Simulation summary

| Compound | Case | Theory | Remark | Mean internuclear distance r of the bonds taking part in the stretch [Å] |
|---|---|---|---|---|
| α-cristobalite SiO2(101) slab bearing 4.9 single silanols (≡Si-OH) per square nanometer of surface | band of the Si-O stretch of O bonded to Ge and Si (mixed with the bend of OH bonded to Ge; Ge-O stretch of O bonded to Ge and Si; 2 modes per cell) at the reacting site before the step Ge-O-H* + Hf(NMe2)4 → Ge-O-Hf(NMe2)3* + HNMe2 (earlier: GeCl4 binds at O-H and loses Cl as HCl, then H2O replaces the grafted group's Cl with OH, releasing HCl (three times)), A_cell = 1.6 nm² | DFT-PBEsol | - | 1.613 |
| bare (0001)-oriented Ru | band of the N-C stretch of CH2 bonded to N and Ru (mixed with the N-C stretch of CH3 bonded to N; one mode per cell) at the reacting site after the step NMe2* → MeN=CH2* + H* (earlier: NMe2 is adsorbed alone), A_cell = 1.0 nm² | rev-vdW-DF2 | the product may have lower forms | 1.445 |
| β-Si3N4(0001) functionalized with NH2 at 6.0/nm² and NH at 6.0/nm² | band of the C-C stretch of CH2 bonded to C and Ru (mixed with the umbrella of CH3 bonded to C; scissor of CH2 bonded to C and Ru; the higher in wavenumber of 2 such; one mode per cell) at the reacting site after the step Ru(dmbd)(CO)3 → Ru(dmbd)(CO)2* + CO (dmbd = 2,3-dimethylbutadiene), A_cell = 1.5 nm² | DFT-PBEsol | the product may have lower forms | 1.446 |
| otherwise H-terminated Si(001)-2×1 | band of the Ge-C stretch of CH3 bonded to Ge (one mode per cell) at the reacting site after the step SiH3CH3(g) → SiH3* + CH3* (at the two atoms of one dimer (bare Ge and bare Ge)), A_cell = 2.4 nm² | DFT-PBEsol | the product may have lower forms | 1.966 |
| hydroxylated m-HfO2(-111) (2.3 terminal OH and 2.3 μ-OH per nm²) | band of the Zr-O stretch of OH bonded to Hf and Zr (mixed with the bend of OH bonded to Hf and Zr; one mode per cell) at the reacting site after the step O-H* + ZrCl4 → O-ZrCl3* + HCl, A_cell = 1.3 nm² | DFT-PBEsol | the product may have lower forms | 2.065 |
| bare (111)-oriented Ir | band of the C-H stretch of CH3 bonded to N (the 3rd highest in wavenumber of 3 such; one mode per cell) at the reacting site before the step NMe2* + H* → HNMe2 (earlier: HNMe2 dissociates at a bond to H), A_cell = 1.0 nm² | rev-vdW-DF2 | - | 1.114 |
| hydroxylated α-Al2O3(0001) surface with 15.3 bridging OH groups per nm² | band of the symmetric C-H stretch of CH3 bonded to C (2 modes per cell) at the reacting site after the step Ru(dmbd)(CO)3 → Ru(dmbd)(CO)2* + CO (dmbd = 2,3-dimethylbutadiene), A_cell = 1.4 nm² | DFT-PBEsol | the product may have lower forms | 1.105 |
| Ge(100)-(2×1) with the dangling bond of each dimer atom saturated by H | band of the Ge-Si stretch of Si bonded to three C and Ge (one mode per cell) at the reacting site after the step Ge-H* + SiMe3(NMe2) → Ge-SiMe3* + HNMe2, A_cell = 1.3 nm² | DFT-PBEsol | the product may have lower forms | 2.410 |